Calculated properties

r2SCAN+rVV10 gives a 5-atom Pd cluster on Cu(111) (lowest form found, unreacted with the surface) (remark: this method missed its lab check; a larger cell may hold a lower, longer shape) an energy to detach one atom as an isolated adatom of 0.69 eV.

PBEsol gives a 3-atom Au cluster on α-cristobalite SiO2(101) with 4.9 single silanols per nm² (lowest form found, unreacted with the surface) (remark: the same calculation in r2SCAN+rVV10 missed its lab check; may include a change of the surface itself) an energy to detach one atom as an isolated adatom of 1.09 eV.